{"compound": "Fe2PdAg", "space_group": "P4/mmm", "method": "r2SCAN", "remark": "the magnetic order is undecided", "net spin moment [μB per atom]": 1.53}
{"compound": "tetragonal MnSn2O6", "space_group": "P42/mnm", "method": "r2SCAN+U", "net spin moment [μB per atom]": 0.33}
{"compound": "orthorhombic ZnFeO2", "space_group": "Pmc21", "method": "r2SCAN+U", "net spin moment [μB per atom]": 0.00}
{"compound": "monoclinic CsCuZnF6", "space_group": "Cm", "method": "r2SCAN+U", "net spin moment [μB per atom]": 0.00}
{"compound": "triclinic SbB2O2F5", "space_group": "P-1", "method": "r2SCAN+rVV10", "net spin moment [μB per atom]": 0.00}
{"compound": "hexagonal Fe3Ru3Ag", "space_group": "P6/mmm", "method": "r2SCAN", "net spin moment [μB per atom]": 0.00}
{"compound": "C15 TaV2", "space_group": "Fd-3m", "method": "r2SCAN", "net spin moment [μB per atom]": 0.00}
{"compound": "monoclinic RhVTe2", "space_group": "P21/m", "method": "r2SCAN+rVV10", "net spin moment [μB per atom]": 0.00}
{"compound": "cubic Zn2Co3MoS8", "space_group": "P-43m", "method": "r2SCAN", "net spin moment [μB per atom]": 0.00}
{"compound": "ZrMo2O5", "space_group": "Cmcm", "method": "r2SCAN", "net spin moment [μB per atom]": 0.00}
{"compound": "trigonal MgTi2CN2", "space_group": "P-3m1", "method": "r2SCAN", "net spin moment [μB per atom]": 0.00}
{"compound": "cubic ScRu2Ge", "space_group": "Fm-3m", "method": "r2SCAN", "net spin moment [μB per atom]": 0.00}
{"compound": "triclinic Hg3Bi2P4", "space_group": "P1", "method": "r2SCAN+rVV10", "net spin moment [μB per atom]": 0.00}
{"compound": "hexagonal TiRuS3", "space_group": "P6322", "method": "r2SCAN+rVV10", "net spin moment [μB per atom]": 0.00}
{"compound": "rhombohedral NiFeInO4", "space_group": "R3m", "method": "r2SCAN+U", "net spin moment [μB per atom]": 0.00, "expt.": "NiFeInO4 (Fd-3m): saturation moment per atom = 0.357 μB (slowly cooled from 1400 C)"}
{"compound": "rhombohedral MgTi4V7O16", "space_group": "R-3m", "method": "r2SCAN+U", "remark": "the magnetic order is undecided", "net spin moment [μB per atom]": 0.00}
{"compound": "Ni2Ga2O5", "space_group": "C2/m", "method": "r2SCAN+U", "remark": "the magnetic order is undecided", "net spin moment [μB per atom]": 0.11}
{"compound": "orthorhombic Ti2OSe2", "space_group": "Pnma", "method": "r2SCAN+rVV10", "net spin moment [μB per atom]": 0.08}
{"compound": "trigonal CuGaO", "space_group": "P-3", "method": "r2SCAN", "net spin moment [μB per atom]": 0.00}
{"compound": "orthorhombic Ba2BiCoO5", "space_group": "Pnma", "method": "r2SCAN+U", "net spin moment [μB per atom]": 0.00}
{"compound": "rhombohedral MgNiO3", "space_group": "R-3", "method": "r2SCAN", "net spin moment [μB per atom]": 0.00}
{"compound": "monoclinic CuPt2ScO6", "space_group": "P2", "method": "r2SCAN", "net spin moment [μB per atom]": 0.00}
{"compound": "hexagonal LaCd2", "space_group": "P6/mmm", "method": "r2SCAN", "remark": "the magnetic order is undecided", "net spin moment [μB per atom]": 0.00}
{"compound": "SrNi5Si3", "space_group": "Cmcm", "method": "r2SCAN", "net spin moment [μB per atom]": 0.00}
{"compound": "rhombohedral La3SbTe3", "space_group": "R3c", "method": "r2SCAN+rVV10", "net spin moment [μB per atom]": 0.00}
{"compound": "monoclinic CuSnO3 (copper stannate)", "space_group": "Cc", "method": "r2SCAN+U", "net spin moment [μB per atom]": 0.00}
{"compound": "hexagonal CoNb8N9", "space_group": "P-6m2", "method": "r2SCAN", "remark": "the magnetic order is undecided", "net spin moment [μB per atom]": 0.00}
{"compound": "orthorhombic Mo2CoSn", "space_group": "Pmmm", "method": "r2SCAN", "remark": "the magnetic order is undecided", "net spin moment [μB per atom]": 0.00}
{"compound": "rhombohedral LiMgTiSbO6", "space_group": "R3", "method": "r2SCAN+U", "net spin moment [μB per atom]": 0.00}
{"compound": "orthorhombic FeSb (iron monoantimonide)", "space_group": "Pbcm", "method": "r2SCAN", "net spin moment [μB per atom]": 0.00}
{"compound": "MgMnTa2Se6", "space_group": "R3", "method": "r2SCAN+rVV10", "net spin moment [μB per atom]": 0.00}
{"compound": "orthorhombic V2O5 (vanadium pentoxide)", "space_group": "Cmcm", "method": "r2SCAN+rVV10", "net spin moment [μB per atom]": 0.00}